r2SCAN+rVV10 predicts that Sn₃S (space group Pmm2) has a net magnetic moment of 0.00 μB per atom.
r2SCAN meta-GGA gives α-cristobalite silicon dioxide a net magnetic moment of 0.00 μB per atom.
r2SCAN meta-GGA gives Y₂AuSi₃ (space group Fmmm) a net magnetic moment of 0.00 μB per atom.
r2SCAN meta-GGA predicts that Ca2In5Bi (space group Pbam) has a net magnetic moment of 0.00 μB per atom.
r2SCAN meta-GGA predicts that NbCuGe (space group Pnma) has a net magnetic moment of 0.00 μB per atom.
r2SCAN0 predicts that Cs₃AlO₃ (space group P2₁/c) has a net magnetic moment of 0.00 μB per atom.
r2SCAN+rVV10 predicts that In₅As₃Se₃ (space group Cm) has a net magnetic moment of 0.00 μB per atom.
r2SCAN meta-GGA gives Ba₃Nb₂S₇ (space group I4/mmm) a net magnetic moment of 0.00 μB per atom.
vdW-DF-cx predicts that hafnium pentatelluride (HfTe₅) (space group Cmcm) has a net magnetic moment of 0.00 μB per atom.
r2SCAN meta-GGA gives Ruddlesden–Popper Sr3V2O7 (space group I4/mmm) (remark: the magnetic order is undecided) a net magnetic moment of 0.17 μB per atom.
r2SCAN meta-GGA gives BaIn₂Te₂S₂ (space group Cccm) a net magnetic moment of 0.00 μB per atom.
r2SCAN meta-GGA predicts that Dy₆Pt₂O (space group P2₁/c) (remark: 4f moments left out; the magnetic order is undecided) has a net magnetic moment of 0.06 μB per atom.
r2SCAN+rVV10 gives Ag₂CdSiTe₄ (space group I4̄2m) a net magnetic moment of 0.00 μB per atom.
r2SCAN meta-GGA gives ZrTa₂C (space group Cmmm) a net magnetic moment of 0.00 μB per atom.
r2SCAN meta-GGA predicts that BaSrZr₂O₆ (space group Cmmm) has a net magnetic moment of 0.00 μB per atom.
r2SCAN meta-GGA predicts that La₂CdO₄ (space group Fd3̄m) has a net magnetic moment of 0.00 μB per atom.
r2SCAN meta-GGA gives Ta₄Ga₂C (space group P3̄m1) a net magnetic moment of 0.00 μB per atom.
r2SCAN+rVV10 predicts that DyICl₂ (space group C2/m) (remark: 4f moments left out) has a net magnetic moment of 0.00 μB per atom.
r2SCAN meta-GGA predicts that Ta2MnB2 (space group P4/mbm) has a net magnetic moment of 0.00 μB per atom.
HSE06+D3 gives Sb₂TeS₂ (space group R3̄m) a net magnetic moment of 0.00 μB per atom.
r2SCAN meta-GGA gives Hf₂O (space group Pnnm) a net magnetic moment of 0.00 μB per atom.
r2SCAN meta-GGA gives La₂Mn₃FeSi₄ (space group P4̄m2) a net magnetic moment of 0.27 μB per atom.
r2SCAN meta-GGA gives PbTa₃S₆ (space group P6₃/mcm) a net magnetic moment of 0.00 μB per atom.
r2SCAN meta-GGA predicts that potassium fluoroberyllate (K₂BeF₄) (space group Pnma) has a net magnetic moment of 0.00 μB per atom.